Calculated properties

The band of the Si-H stretch of SiH bonded to two Si and Sn (one mode per cell) at the reacting site after the step SiH4(g) → SiH3* + H* (at the two atoms of one dimer (bare Si and bare Sn)) on bare Si(001) slab with the (2×1) reconstruction (cell area 2.4 nm²) was studied in DFT (PBEsol) (remark: the product may have lower forms), where its mean length of the bonds involved in the stretch equals 1.507 angstrom.
Within r²SCAN+rVV10, initially clean amorphous InGaZnO4 after adsorption of 1.7 HF/nm² (1.16 nm² surface cell) (remark: a rebuilt layer, which a real surface needn't reach; from a provisional projection; one patch of a glass that a learned potential made) is found to have a mean H-O ICOHP for added H bonded to 1 O of -9.32 eV and a mean ICOBI per H–O bond, added H with 1 O neighbors of 0.80.
the gas-phase dissociation P(iPr)Cl2⁺ → P(iPr)Cl⁺ + Cl was studied in ωB97M-V//ωB97X-D3(BJ) (remark: not checked against measurements), where its 0 K dissociation energy equals 2.50 eV.
Within HSE06 hybrid DFT, Fe3C-type Pt3Si (r²SCAN meta-GGA geometry, axes labelled b, a, c from longest to shortest) is found to have a Fermi velocity averaged over the Fermi surface of 5.83 ×10⁵ m/s.
Within r²SCAN+rVV10, the band of the Hf-F stretch of F bonded to three Hf (mixed with the skeletal bend at Hf bonded to five F and four O; skeletal bend at Hf bonded to four F and three O; 5 modes per cell) on fluorinated monoclinic HfO2(-111), with 18.3 F per nm² (cell area 1.3 nm²) is found to have a mean length of the bonds involved in the stretch of 2.205 angstrom and a Cartesian interatomic force constant along the bond of 3.2 eV/Å².
MoO2Cl2 adsorbed on a full inhibitor layer of aniline (bound by aniline + OH* → C6H6N* + H2O; 2.3 per nm²), less one molecule per cell, on hydroxylated monoclinic ZrO2(-111), with 4.5 bridging OH per nm² (1.33 nm² cell) was studied in r²SCAN+rVV10 (remark: not checked against measurements; includes a rearrangement of the surface), where its molecular adsorption energy (negative if bound) equals -2.16 eV.
Within transition-state theory on optB88-vdW//r²SCAN+rVV10, the reaction Ru(dmpd)2 → C14H21Ru* + H* (by C-H scission; Ru(dmpd)2 = bis(2,4-dimethylpentadienyl)ruthenium) at a full inhibitor layer of aniline (bound by aniline → C6H6N* + ½ H2; 1.9 per nm²) on bare Ru(0001) slab (1.57 nm² supercell, gas pressure 10 Pa) (remark: not checked against measurements; with estimated vibrations) is found to have an Arrhenius activation energy of the reaction from the adsorbed state at 250 °C of 0.94 eV, a log10 of the rate constant from the adsorbed state in s⁻¹ at 250 °C of 3.3, a log10(k_rev/s⁻¹) at 250 °C of 5.0 and a decadic logarithm of the reaction probability per incident molecule at 250 °C of -5.4.
Within r²SCAN+rVV10, the reaction Mo* + Hhfac(g) → Mo(hfac)(g) + 0.5 H2(g) at the added Mo atom (originally bonded to 4 Mo) on Mo(110) with an adatom (1.75 nm² surface cell) (remark: not checked against measurements) is found to have a ΔE_rxn per atom removed (overall reaction) of 3.13 eV.
Within unimolecular rate theory on ωB97M-V//PBE0-D3(BJ), gaseous TiBr3 (10 Pa in a N2 background of 100 Pa) (remark: this method missed its lab check on main-group rates; unsure, as CCSD(T) disagrees) is found to have a log k upper limit (base 10, k in s⁻¹) for total one-step unimolecular decomposition at 100 °C of -33.2, a log k upper limit (base 10, k in s⁻¹) for total one-step unimolecular decomposition at 200 °C of -23.6, a log k upper limit (base 10, k in s⁻¹) for total one-step unimolecular decomposition at 300 °C of -17.4 and a log k upper limit (base 10, k in s⁻¹) for total one-step unimolecular decomposition at 400 °C of -13.1.
The reaction [C4H9O3P]H* + HfCp(NMe2)3 → [C4H9O3P]Hf(C5H5)(NMe2)2* + HNMe2 (HfCp(NMe2)3 = (cyclopentadienyl)tris(dimethylamido)hafnium) at a full inhibitor layer of butylphosphonic acid (bound by BuPO3H2 + OH* → PC4H10O3* + H2O; 3.4 per nm²), less one molecule per cell, on amorphous SiO2 with 4.1 OH per nm² (1.45 nm² cell) was studied in HSE06-D3(BJ)//r²SCAN+rVV10 (remark: not checked against measurements; one patch of a glass that a learned potential made; the slab has a lower form), where its E(adsorbed products) − E(separated reactants) equals -1.74 eV and its overall energy change of reaction from isolated reactants to isolated products equals -1.29 eV.
A surface O atom (bonded to 2 Al, and to O of the adsorbate; 2.0 Å below the adsorbate-free surface's top heavy atom) beside adsorbed atomic O on amorphous Al2O3 with 7.2 F atoms/nm² (coverage = 0.90/nm2) was studied in r²SCAN+rVV10 (remark: one small patch, and a learned potential made the glass; the surface is metastable, as it has a lower form; a bond of the surface opens), where its minimum O–Al bond length equals 1.82 angstrom, its maximum O–Al bond length equals 1.84 angstrom and its O–O(adsorbate) bond length equals 1.48 angstrom.
Within r²SCAN+rVV10, the reaction Ru(dmbd)(CO)2* + H2 → Ru(dmbd)(CO)(H2)* + CO on amorphous TiO2 with 4.1 OH per nm², carrying the product of Ru(dmbd)(CO)3 → Ru(dmbd)(CO)2* + CO (1.46 nm² cell) (remark: one patch of a glass that a learned potential made) is found to have a product-state length of the newly formed Ru–H bond of 1.82 angstrom.
Within transition-state theory on r²SCAN+rVV10, the reaction Ga(CH3)2* + H* → GaCH3* + CH4(g) (elimination from an adsorbed fragment; the group's CH3 leaves with the other site's H) at neighbouring atoms of two dimers in one row (Ge-Ga(CH3)2 and Ge-H) on otherwise H-terminated Ge(001)-(2×1) (2.56 nm² surface cell) (remark: not checked against measurements) is found to have a lg(k/s⁻¹) at 300 °C of -0.9, a lg(k/s⁻¹) at 400 °C of 1.2 and a lg(k/s⁻¹) at 500 °C of 2.7.
the aqueous cleavage of the Si-Si bond of Si(OH)3-SiH3 (a cluster model of silicon) by HF2⁻ (3 further explicit waters, etchant at 1 mol/L, associative path) was studied in ωB97M-V/SMD//B3LYP-D4 (remark: this method missed its lab check), where its reactant complex (RC) electronic energy relative to infinitely separated reactants equals -56.4 kJ mol⁻¹, its electronic energy ΔE of the first TS (formation of the silicon-fluorine bond) with the isolated reactants as zero equals -24.3 kJ mol⁻¹, its electronic energy of the intermediate (IM, adduct) relative to the separated-reactant asymptote equals -42.3 kJ mol⁻¹, its electronic energy of the second transition state relative to the separated reactants (Si-Si breaks and H transfer) equals -0.9 kJ/mol and its electronic energy of the product complex relative to the isolated reactants equals -176.8 kJ mol⁻¹.
Within PBE0-D3(BJ), the gas-phase reaction Hf(NH2)3(NMe2) → Hf(NH2)2(NMe2) + NH2 (remark: a structure keeps a stray imaginary mode) is found to have a r(Hf-N), leaving ligand, reactant geometry of 2.041 angstrom, a sum of Wiberg-Mayer bond orders to the leaving ligand of 1.00, a relaxed force constant of the breaking bond of 299 N/m, a QTAIM charge of the leaving ligand in the reactant of -0.64 e and an electronic dissociation energy to unrelaxed fragments of 459 kJ mol⁻¹.
Within harmonic transition-state theory on optB88-vdW//rev-vdW-DF2, the dissociation step *Al(CH2CHCH2)(C2H5) → *Al(CH2CHCH2) + *C2H5 on the (110) facet of RhAl terminated by both Al and Rh (remark: the same calculation in rev-vdW-DF2 missed its lab check on barriers; the path may not begin at the reactant's pose) is found to have a log10 of the reverse rate coefficient in s⁻¹ per surface site at 300 °C, for unit coverages of the reacting species of 9.2.
La,Gd-codoped polar orthorhombic (Pca2_1) HfO2 with La on 3.12% and Gd on 3.12% of the cation sites and compensating vacancies on 1.56% of the O sites (no applied stress, random alloy modelled by one Hf30LaGdO63 SQS, single-domain, axis convention: 1 the longest axis, 3 parallel to P on the fluorite-referenced branch) was studied in HSE06 hybrid DFT (remark: not checked against measurements), where its C44 equals 93 GPa, its C55 equals 81 GPa and its C66 equals 119 GPa.
Within PBEsol on HSE06 geometries, the Hf vacancy in ordered Hf0.5Zr0.5O2 (space group Pc) (polar orthorhombic phase, Hf and Zr in alternate (001) planes, charge -3, spin 1/2, about C1 symmetry, nucleus: Hf with 7 O at 2.02 to 2.24 Å, 2.11 Å from the atom with the most spin) (remark: this charge is never the stable one) is found to have a ∫(ρ↑ − ρ↓) dV over the atom's Voronoi cell of -0.009 electrons.
Within optB88-vdW//rev-vdW-DF2, Ir(hfac)(CO)2 adsorbed on Ir(111) (hfac: hexafluoroacetylacetonate) (remark: the same calculation in rev-vdW-DF2 missed its lab check on binding energies) is found to have an adsorption free energy in the harmonic approximation at 200 °C and 10 Pa of -1.34 eV, an adsorption free energy in the harmonic approximation at 300 °C and 10 Pa of -1.02 eV and an adsorption free energy in the harmonic approximation at 400 °C and 10 Pa of -0.70 eV.
one Hf atom on free-standing monolayer 1H-MoS2 with a 21.8° tilt boundary of pentagons and heptagons, with S-S bonds was studied in RPBE on r²SCAN+rVV10 geometries (remark: the same calculation in r2SCAN+rVV10 missed its lab check), where its E_bind at the most favourable binding site, free-atom reference, positive when bound equals 7.09 eV and its ΔE at the most stable site, relative to an adatom on the defect-free sheet equals -5.16 eV.
Within B2GP-PLYP-D3(BJ)//ωB97X-D3(BJ), gaseous TaCl3(OH)⁻ (singlet, anion of: trichloro(hydroxo)tantalum) is found to have an electronic energy of the triplet state with respect to the singlet state of 0.17 eV.
The reaction Hf(NMe2)4 → Hf(NMe2)3* + NMe2* (Hf(NMe2)4 = tetrakis(dimethylamido)hafnium) at a full inhibitor layer of benzotriazole (bound by benzotriazole → C6H4N3* + ½ H2; 4.7 per nm²), less one molecule per cell, on bare Cu(111) slab (1.48 nm² supercell, gas pressure 10 Pa) was studied in transition-state theory on r²SCAN+rVV10 (remark: not checked against measurements; from a constrained structure, not a true saddle; the inhibitors move aside, over an unknown barrier; with estimated vibrations), where its log10(A / s⁻¹) for the reaction from the adsorbed state at 250 °C equals 9.9 and its log10 of the rate constant from the adsorbed state in s⁻¹ at 250 °C equals -18.7.
Within r²SCAN on HSE06 geometries, a F–vacancy defect pair (F_i–V_Si) in 4H-SiC (4H polytype, charge 0, spin 3/2, on the hexagonal site of Si, about Cs symmetry, nucleus: C with 3 Si at 1.83 to 1.84 Å, with the most spin, mean of 3 alike) (remark: a state with opposed spins is lower; not HSE06's ground state) is found to have a ∫(ρ↑ − ρ↓) dV over the atom's Voronoi cell of 0.737 electrons.
aluminum-doped TiO2 anatase (2 Al in place of titanium and 1 vacant oxygen site in 8 formula units) (lowest arrangement found, (101) film at -2% biaxial strain, space group P-1, the ideal anatase cell's axes) was studied in PBEsol on r²SCAN+rVV10 geometries (remark: this method missed its lab check; the anatase cell is partly reconstructed; functionals give different space groups; for one orientation of the dopants), where its clamped-ion permittivity ε∞,a equals 5.53, its ε∞ (E ∥ b) equals 5.61 and its ε∞ (E ∥ c) equals 5.65.